Calculated properties

Ho1 Rb1 S2 in R-3m was studied in r2SCAN+rVV10 shifted to the HSE06 gap, where its refractive index at 589 nm (across c) equals 2.27 and its refractive index at 589 nm (along c) equals 2.17.
Ga4 O9 V2 in P-3c1 was studied in r2SCAN+U shifted to the HSE06 gap, where its refractive index at 589 nm (across c) equals 2.06 and its refractive index at 589 nm (along c) equals 2.01.
Within r2SCAN+U shifted to the HSE06 gap, K6Co2O5 in P42/mnm is found to have a refractive index at 589 nm (across c) of 1.80 and a refractive index at 589 nm (along c) of 1.79.
As1 Ga1 O6 Sn1 in P-31c was studied in r2SCAN shifted to the HSE06 gap, where its refractive index at 589 nm (across c) equals 2.01 and its refractive index at 589 nm (along c) equals 1.98.
Within r2SCAN shifted to the HSE06 gap, LiAg2VS4 in I-42m is found to have a refractive index at 589 nm (across c) of 3.62 and a refractive index at 589 nm (along c) of 4.34.
Within r2SCAN+rVV10 shifted to the HSE06 gap, Br1 F4 Tl5 in C2/m is found to have a refractive index at 589 nm (along b) of 2.30, a refractive index at 589 nm (along a) of 2.37 and a refractive index at 589 nm (perpendicular to the ab plane) of 2.42.
La1 O3 Pt1 in Pbcm was studied in r2SCAN shifted to the HSE06 gap, where its refractive index at 589 nm (along a) equals 2.11, its refractive index at 589 nm (along b) equals 1.84 and its refractive index at 589 nm (along c) equals 0.57.
Within r2SCAN+U+rVV10 shifted to the HSE06 gap, Ba2 Br6 Co1 in P2_1/c is found to have a refractive index at 589 nm (at 13° from a) of 1.92, a refractive index at 589 nm (along b) of 1.93 and a refractive index at 589 nm (at 46° from c) of 1.94.
Bi2 Cu1 K1 S4 in Cmc2_1 was studied in r2SCAN shifted to the HSE06 gap, where its refractive index at 589 nm (along a) equals 3.62, its refractive index at 589 nm (along b) equals 3.45 and its refractive index at 589 nm (along c) equals 3.70.
When Al1 Li1 O6 Si2 (C2/c) is measured, the refractive index is 1.66 (spodumene, at 589 nm, single representative index of anisotropic mineral). Al1 Li1 O6 Si2 in C2/c was studied in r2SCAN shifted to the HSE06 gap, where its refractive index at 589 nm (at 27° from a) equals 1.64, its refractive index at 589 nm (along b) equals 1.64 and its refractive index at 589 nm (at 48° from c) equals 1.65.
Tl2LaYS4 in P2/m was studied in r2SCAN+rVV10 shifted to the HSE06 gap, where its refractive index at 589 nm (along b) equals 2.72, its refractive index at 589 nm (along a) equals 2.72 and its refractive index at 589 nm (perpendicular to the ab plane) equals 2.78.
Fe2 O5 Pd1 in C2/c was studied in r2SCAN+U shifted to the HSE06 gap, where its refractive index at 589 nm (nearly perpendicular to the bc plane) equals 2.95, its refractive index at 589 nm (at 4° from c) equals 3.05 and its refractive index at 589 nm (along b) equals 3.29.